First-principles data

α-quartz SiO2 (P3221), B on Si's site next to S on O's site, charge +2, spin 1/2, about C1 symmetry, nucleus: O with 2 Si at 1.60 to 1.65 Å, 2.97 Å from the atom with the most spin
functional: HSE06
site-projected net spin of p character (PAW sphere): 0.008 electrons

monoclinic HfO2 (#14), (C_O + W_Hf) complex, charge +1, spin 1/2, on the O site with 4 Hf at a mean 2.20 Å, about C1 symmetry, nucleus: O with 3 Hf at 2.03 to 2.14 Å, 2.9 Å from the atom with the most spin
functional: HSE06
remark: this charge is never the stable one
site-projected net spin of p character (PAW sphere): 0.016 electrons

ordered Hf0.5Zr0.5O2 (#7), (F_O + La_Hf) complex, polar orthorhombic phase, Hf and Zr in alternate (001) planes, charge -1, spin 1/2, on the O site with 1 Hf and 2 Zr at a mean 2.11 Å, about C1 symmetry, nucleus: O with 2 Zr at 2.06 to 2.23 Å, 1 Hf at 2.15 Å and 1 La at 2.82 Å, 2.23 Å from the atom with the most spin
functional: HSE06
site-projected net spin of p character (PAW sphere): 0.016 electrons

wurtzite AlN (#186), (Ge_Al + S_N) complex, charge -1, spin 1/2, about Cs symmetry, nucleus: N with 4 Al at 1.81 to 2.03 Å, 2.57 Å from the atom with the most spin
functional: HSE06
site-projected net spin of p character (PAW sphere): 0.013 electrons

rock salt MgO, (B_Mg + F_O) complex, charge +1, spin 1/2, about Cs symmetry, nucleus: O with 1 B at 1.51 Å and 5 Mg at 2.09 to 2.46 Å, 1.51 Å from the atom with the most spin
functional: HSE06
site-projected net spin of p character (PAW sphere): 0.017 electrons

wurtzite ZnO, (Cu_Zn + Li_i) complex, charge +1, spin 1/2, about C1 symmetry, nucleus: O with 1 Cu at 1.89 Å and 3 Zn at 1.98 to 2.04 Å, 1.89 Å from the atom with the most spin
functional: HSE06
site-projected net spin of p character (PAW sphere): 0.061 electrons

hafnon (HfSiO4), Cu_Hf, charge +1, spin 2, about C1 symmetry, nucleus: O with 1 Si at 1.67 Å and 1 Hf at 2.15 Å, 2.94 Å from the atom with the most spin
functional: HSE06
remark: a lower, rearranged state exists
site-projected net spin of p character (PAW sphere): 0.612 electrons

cubic diamond (C), (B_C + O_C) complex, charge 0, spin 1/2, about Cs symmetry, nucleus: O with 2 C at 1.48 Å and 1 B at 1.58 Å, part of the defect, 2.1 Å from the atom with the most spin
functional: HSE06
site-projected net spin of p character (PAW sphere): 0.058 electrons

sapphire (Al2O3), (C_O + Si_Al) complex, charge +2, spin 1/2, about C1 symmetry, nucleus: O with 4 Al at 1.83 to 1.99 Å, 2.51 Å from the atom with the most spin
functional: HSE06
site-projected net spin of p character (PAW sphere): 0.043 electrons

monoclinic ZrO2, (Ti_Zr + Va_O) complex, charge 0, spin 1, on the O site with 3 Zr at a mean 2.09 Å, about C1 symmetry, nucleus: O with 4 Zr at 2.13 to 2.31 Å, 6.09 Å from the atom with the most spin
functional: HSE06
site-projected net spin of p character (PAW sphere): 0.005 electrons

wurtzite GaN (#186), (In_Ga + Va_Ga) complex, charge -2, spin 1/2, about Cs symmetry, nucleus: N with 3 Ga at 1.85 to 1.86 Å, 3.41 Å from the atom with the most spin, mean of 2 alike
functional: HSE06
site-projected net spin of p character (PAW sphere): 0.022 electrons

h-BN (P63/mmc), Mg on B's site next to N on B's site, at the measured lattice, charge 0, spin 1/2, about C1 symmetry, nucleus: N with 1 N at 1.39 Å and 2 B at 1.45 to 1.47 Å, 1.39 Å from the atom with the most spin
functional: HSE06
site-projected net spin of p character (PAW sphere): 0.034 electrons

InGaZnO4 (#10), Re_Ga, Ga and Zn ordered in rows, charge +2, spin 1, about Cs symmetry, nucleus: O with 1 Re at 1.96 Å and 3 In at 2.25 to 2.31 Å, 1.96 Å from the atom with the most spin
functional: HSE06
site-projected net spin of p character (PAW sphere): 0.064 electrons

Si2N2O (#36), (Al_Si + N_O) complex, charge 0, spin 1, about C1 symmetry, nucleus: N with 1 Si at 1.75 Å and 1 Al at 1.88 Å, part of the defect and with the most spin
functional: HSE06
site-projected net spin of p character (PAW sphere): 1.083 electrons

β-Ga2O3, (Fe_Ga + Li_Ga) complex, charge +1, spin 3, on the Ga site with 4 O at a mean 1.84 Å and the Ga site with 6 O at a mean 2.00 Å, about C1 symmetry, nucleus: O with 2 Ga at 1.89 to 2.01 Å and 1 Li at 1.92 Å, 3.54 Å from the atom with the most spin
functional: HSE06
site-projected net spin of p character (PAW sphere): 0.658 electrons

bixbyite In2O3, (Mg_In + N_O) complex, charge +1, spin 1/2, on the In site with 6 O at a mean 2.19 Å, about C1 symmetry, nucleus: N with 1 O at 1.37 Å, 2 In at 2.27 to 2.29 Å and 1 Mg at 2.34 Å, part of the defect and with the most spin
functional: HSE06
site-projected net spin of p character (PAW sphere): 0.456 electrons

ZrSiO4 (#141), (La_Zr + Y_Zr) complex, charge 0, spin 1, about C1 symmetry, nucleus: O with 1 Si at 1.65 Å and 2 Zr at 2.12 to 2.89 Å, with the most spin
functional: HSE06
remark: the defect's images may have set the spin's place
site-projected net spin of p character (PAW sphere): 0.495 electrons

cubic Y2O3 (#206), (F_O + Hf_Y) complex, charge -1, spin 1/2, on the Y site with 6 O at a mean 2.28 Å, about C1 symmetry, nucleus: O with 4 Y at 2.22 to 2.30 Å, 4.07 Å from the atom with the most spin
functional: HSE06
site-projected net spin of p character (PAW sphere): 0.015 electrons

argutite (GeO2), Cu_Ge, charge 0, spin 3/2, about Cs symmetry, nucleus: O with 2 Ge at 1.82 to 1.87 Å and 1 Cu at 1.94 Å, 1.94 Å from the atom with the most spin
functional: HSE06
site-projected net spin of p character (PAW sphere): 0.112 electrons

hexagonal La2O3 (P-3m1), Co on La's site, charge +2, spin 3, about Cs symmetry, nucleus: O with 5 La at 2.67 to 2.81 Å and 4 O at 2.96 to 2.98 Å, 3.35 Å from the atom with the most spin
functional: HSE06
remark: a lower, rearranged state exists
site-projected net spin of p character (PAW sphere): 0.700 electrons

rutile SnO2 (#136), Co_Sn, charge -1, spin 2, about D2h symmetry, nucleus: O with 1 Co at 2.01 Å and 2 Sn at 2.05 Å, 2.01 Å from the atom with the most spin, mean of 2 alike
functional: HSE06
site-projected net spin of p character (PAW sphere): 0.101 electrons